First-principles data

intermediate in the aqueous cleavage of the Si-C bond of Si(OH)3-CF3 (a cluster model of a low-k film, as made or after a plasma) by water, 3 further explicit waters, in pure water, associative path; at this point: adduct / ωB97M-V/SMD//B3LYP-D4 / Wiberg bond index of the Si–C bond to the leaving group 0.62 / IAO net charge q(Si) of the central atom 1.74 e / intrinsic atomic orbital (IAO) charge of the departing carbon 0.56 e
first transition state in the aqueous cleavage of the Si-C bond of SiF3-C2H5 (a cluster model of a low-k film, as made or after a plasma) by HF2⁻, 3 further explicit waters, etchant at 1 mol/L, associative path; at this point: Si-F forms / ωB97M-V/SMD//B3LYP-D4 / Wiberg bond index of the Si–C bond to the leaving group 0.81 / IAO net charge q(Si) of the central atom 1.97 e / intrinsic atomic orbital (IAO) charge of the departing carbon -0.74 e / WBI(Si–F, forming) 0.16
the first transition state in the aqueous cleavage of the Si-C bond of Si(OH)2F-CH3 (a cluster model of a low-k organosilicate) by water (helped by NH3), 3 further explicit waters, etchant at 1 mol/L, associative path; at this point: Si-O forms and H transfer / ωB97M-V/SMD//B3LYP-D4 / Wiberg bond index of the Si–C bond to the leaving group 0.76 / IAO net charge q(Si) of the central atom 1.82 e / intrinsic atomic orbital (IAO) charge of the departing carbon -0.93 e / WBI(Si–O, forming) 0.37
second transition state in the aqueous cleavage of the Si-C bond of SiF3-CH2SiH3 (a cluster model of SiC or SiCO) by F⁻ with NH4⁺, 3 further explicit waters, etchant at 1 mol/L, its parts already together, associative path; at this point: Si-C breaks and H transfer / ωB97M-V/SMD//B3LYP-D4 / Wiberg bond index of the Si–C bond to the leaving group 0.36 / IAO net charge q(Si) of the central atom 1.97 e / intrinsic atomic orbital (IAO) charge of the departing carbon -1.10 e
second transition state in the aqueous cleavage of the Si-C bond of Si(OH)3-CH2Si(OH)3 (a cluster model of SiC or SiCO) by F⁻, 3 further explicit waters, etchant at 1 mol/L, associative path; at this point: Si-C breaks and H transfer / ωB97M-V/SMD//B3LYP-D4 / Wiberg bond index of the Si–C bond to the leaving group 0.14 / IAO net charge q(Si) of the central atom 1.95 e / intrinsic atomic orbital (IAO) charge of the departing carbon -1.29 e